Simulation summary

Within GGA-PBEsol, the (112̄0) face of CoPd₃Ni₃ (R3m) (slab thickness = 3.9 Å) is found to have a surface energy of 2.18 J m⁻².

Within HSE, the (112̄0) face of BaReF₆ (R3̄m) (slab thickness = 11.2 Å) is found to have a surface energy of 0.20 J m⁻².

The (1 0 0) face of Au₄GaSnSb₂ (I4/mmm) (slab thickness = 8.4 Å) was studied in r²SCAN, where its surface energy equals 0.41 J m⁻².

The (1 1 0) face of Nb₂WCrC₂ (P4mm) (slab thickness = 8.9 Å) was studied in GGA-PBEsol, where its surface energy equals 2.49 J m⁻².

Within r²SCAN, the (100) surface of CoNi5 (Cmmm) (10.4 Å film) is found to have a surface energy of 2.50 J m⁻².

Within HSE12s+SOC, the (0 1 0) face of Ba₂CaMoO₆ (C2/m) (slab thickness = 11.7 Å) (remark: doubtful: it includes the strain energy of another functional's geometry) is found to have a surface energy of 0.95 J m⁻².

Within HSE, the (0 1 0) face of Sb₄Se₃Te₃ (Immm) (slab thickness = 12.1 Å) (remark: doubtful: it includes the strain energy of another functional's geometry) is found to have a surface energy of 0.03 J m⁻².

Within r²SCAN, the (101̄0) face of Ca₃PtAl₃Sn₂ (P6̄2m) (slab thickness = 12.5 Å) is found to have a surface energy of 0.91 J m⁻².

The (1 0 0) face of LuCu₂Si₂ (I4/mmm) (slab thickness = 5.8 Å) was studied in HSE (remark: doubtful: it includes the strain energy of another functional's geometry), where its surface energy equals 1.78 J m⁻².

Within r²SCAN, the (1 1 0) face of monoclinic zinc molybdenum oxide (slab thickness = 10.8 Å) is found to have a surface energy of 0.67 J m⁻².

The (1 0 0) face of CoPdP (P4/nmm) (slab thickness = 7.1 Å) was studied in optB88-vdW (remark: doubtful: it includes the strain energy of another functional's geometry), where its surface energy equals 1.87 J m⁻².

Within HSE, the (11-20) surface of Au2SnSb (R-3m) (4.1 Å film) (remark: doubtful: it includes the strain energy of another functional's geometry) is found to have a surface energy of 0.56 J m⁻².

The (0 1 0) face of V₅Ru₆Zn (Cmmm) (slab thickness = 18.9 Å) was studied in WC (remark: doubtful: it includes the strain energy of another functional's geometry), where its surface energy equals 2.93 J m⁻².

The (110) surface of Mn2IrAl (F-43m) (6.2 Å film) was studied in r²SCAN, where its surface energy equals 1.84 J m⁻².

The (0 1 0) face of DyNiIn₂ (Cmcm) (slab thickness = 10.2 Å) was studied in GGA-PBEsol, where its surface energy equals 0.99 J m⁻².

Within HSE12s, the (0 1 0) face of CaYRhGa (Amm2) (slab thickness = 6.0 Å) (remark: doubtful: it includes the strain energy of another functional's geometry) is found to have a surface energy of 0.97 J m⁻².

Within HSE, the (112̄0) face of SrGaSiH (P3m1) (slab thickness = 4.2 Å) (remark: doubtful: it includes the strain energy of another functional's geometry) is found to have a surface energy of 0.83 J m⁻².

The (0 1 0) face of Pb₄SSeTe₂ (C2/m) (slab thickness = 11.0 Å) was studied in PET-MAD-S 1.6 (machine-learned potential), where its surface energy equals 0.43 J m⁻².

Within GGA-PBEsol, the (10-10) surface of PdPtGe (P63mc) (3.5 Å film) is found to have a surface energy of 1.63 J m⁻².

Within r²SCAN, the (101̄1) face of W₇Cr₆ (R3̄m) (slab thickness = 8.2 Å) is found to have a surface energy of 3.52 J m⁻².

The (0 0 1) face of V₃WCr (C2/m) (slab thickness = 11.7 Å) was studied in PET-OMat-S (machine-learned potential), where its surface energy equals 2.83 J m⁻².

The (0 0 1) face of Ti₈In (I4/mmm) (slab thickness = 7.8 Å) was studied in GGA-PBEsol, where its surface energy equals 1.87 J m⁻².

Within r2SCAN+rVV10, the (112̄0) face of Be₂Hf (P6/mmm) (slab thickness = 7.5 Å) (remark: doubtful: it includes the strain energy of another functional's geometry) is found to have a surface energy of 2.93 J m⁻².

The (0 1 0) face of CuHgSI (Pna2₁) (slab thickness = 12.5 Å) was studied in r2SCAN+SOC (remark: doubtful: it includes the strain energy of another functional's geometry), where its surface energy equals 0.26 J m⁻².

Within HSE, the (1 1 0) face of Mg₄Cu₅Zn (P4/mmm) (slab thickness = 8.7 Å) (remark: doubtful: it includes the strain energy of another functional's geometry) is found to have a surface energy of 0.99 J m⁻².

The (1 1 0) face of MnRhTe (F4̄3m) (slab thickness = 10.7 Å) was studied in PET-OMat-S (machine-learned potential), where its surface energy equals 0.80 J m⁻².

Within SCAN+rVV10, the (1 0 0) face of SrCo₂N₂ (I4/mcm) (slab thickness = 12.0 Å) (remark: doubtful: it includes the strain energy of another functional's geometry) is found to have a surface energy of 2.27 J m⁻².

The (101̄0) face of Pd₂AgSn₂ (P3̄m1) (slab thickness = 3.9 Å) was studied in PET-OMat-S (machine-learned potential), where its surface energy equals 1.01 J m⁻².

The (0 1 0) face of PtPdTe₂Se₂ (P2₁/c) (slab thickness = 9.8 Å) was studied in DFT-LDA (remark: doubtful: it includes the strain energy of another functional's geometry), where its surface energy equals 0.69 J m⁻².

The (1 0 0) face of Tl₂HgSnTe₄ (I4̄2m) (slab thickness = 12.6 Å) was studied in mBEEF (remark: doubtful: it includes the strain energy of another functional's geometry), where its surface energy equals 0.10 J m⁻².

The (0001) surface of Ta5Mo2 (R-3m) (6.5 Å film) was studied in EAM (force field), where its surface energy equals 2.78 J m⁻².

Within GGA-PBEsol, the (1 0 0) face of Ti₅Ge (Cmmm) (slab thickness = 5.8 Å) is found to have a surface energy of 1.86 J m⁻².